Compound  Space group  System  Theory  Remark  ΔHf [eV per atom]  expt.
Sr2La2LiCuS2Te4  C2/m  superlattice with a 2 + 2 repeat  PET-OMat-S (machine-learned potential)  -  -1.51  -
LaAuIn3  I4mm  -  DFT-HSE06  -  -0.60  -
Ca4CdPb2  R-3m  -  DFT-r2SCAN  -  -0.63  -
CaLaSe2  P4/mmm  -  PET-OMAD-S (machine-learned potential)  -  -1.94  -
LaPrS2Cl2  P4mm  superlattice with a 1 + 1 repeat  DFT-r2SCAN  doubtful: the cell isn't fully relaxed  -2.53  -
Al2Si2SbP  Pm  superlattice with a 1 + 1 repeat  PET-MAD-S 1.6 (machine-learned potential)  -  -0.21  -
KAu2As  I-42d  -  DFT-HSE06  doubtful  -0.35  -
Hf3Ti3Au2  Pmmm  superlattice with a 1 + 1 repeat  DFT-r2SCAN  -  -0.26  -
Tl2Al2P2SbAs  Pmm2  superlattice with a 1 + 1 repeat  DFT (LDA)  doubtful: it includes the strain energy of another functional's geometry  -0.06  -
Pd4TeS  P-6m2  superlattice with a 1 + 1 repeat  PET-MAD-S 1.6 (machine-learned potential)  -  -0.15  -
CsAuSe  Cmcm  -  DFT-HSE06  -  -0.87  -
ZrTiSi  P4/nmm  superlattice with a 1 + 1 repeat  DFT-PBEsol  -  -0.50  -
cerium disulfide (CeS2)  Fm-3m  -  MS-PBEl  -  -1.75  CeS2 (phase not stated): formation enthalpy = -153.9 kcal/mol, or -2.225 eV/atom (298 K)
YSF  C2/m  -  PET-MAD-S 1.6 (machine-learned potential)  -  -3.32  -
NiSnBi2  P3m1  -  DFT-r2SCAN  -  0.28  -
Pt2AuIn  I4/mmm  -  SevenNet-l3i5 (machine-learned potential)  -  -0.32  -
NbW3  Immm  -  DFT-PBEsol  -  -0.06  -
BaCaSTe  P2_1/m  -  DFT-PBEsol  -  -1.89  -
WPtCu  P4/nmm  -  MS2  doubtful: it includes the strain energy of another functional's geometry  -0.15  -
Ba2CaIn2Sb4  C2/m  -  rMS-RPBEl  doubtful: it includes the strain energy of another functional's geometry  -0.74  -
MnGaB  C2/m  -  r2SCAN-L  doubtful: it includes the strain energy of another functional's geometry  -0.11  -
ZrCuGa  P6_3/mmc  -  MACE-MPA-0 (machine-learned potential)  -  -0.46  -
aluminium vanadate (AlVO4)  Fd-3m  -  DFT-HSE06  -  -2.58  -
AgAu2InBi2  P-4m2  -  PET-OMat-S (machine-learned potential)  -  -0.04  -
LaCoNi  Imma  -  PET-OMat-S (machine-learned potential)  -  -0.20  -
CoNiPt2  Pmmm  4 + 4 superlattice  DFT-r2SCAN  doubtful: it includes the strain energy of another functional's geometry  -0.14  -
WFeCo4  F-43m  -  DFT-PBEsol  -  0.04  -
Nb2Ta2AlGa  P-3m1  superlattice with a 2 + 2 repeat  DFT-r2SCAN  -  -0.22  -
HfIr  P4/mmm  -  SevenNet-l3i5 (machine-learned potential)  -  -0.90  HfIr (phase not stated): formation enthalpy = -196.1 kJ/mol (crystal structure not reported)
Ta5Ru  Cmmm  -  MS-PBEl  doubtful: it includes the strain energy of another functional's geometry  -0.19  -
YBiIn2O6  P-6m2  superlattice with a 2 + 2 repeat  DFT-r2SCAN  -  -2.19  -
LuScSe4  P4/nmm  superlattice with a 2 + 2 repeat  DFT-HSE06  doubtful: it includes the strain energy of another functional's geometry  -1.52  -